First-principles data

At the r²SCAN+rVV10 level, orthorhombic InY3Se6 [Cmc21, orthorhombic] shows an incompressibility of 58 GPa.
At the r²SCAN+U level, monoclinic Na3FeBO7P [P21/m, monoclinic] shows an O 2p PDOS per atom integrated over occupied states of 5.1 and a centre of gravity of the occupied O 2p states with respect to the top of the valence band of -3.18 eV.
According to r²SCAN+U+rVV10, triclinic CuAg6Cl8 [P-1, triclinic] has an E above hull of 49 meV/atom and a ρ of 4.79 g/cm3.
According to r²SCAN+U, orthorhombic Ni6OF11 [Amm2, orthorhombic] has a calculated Eg of 1.01 eV.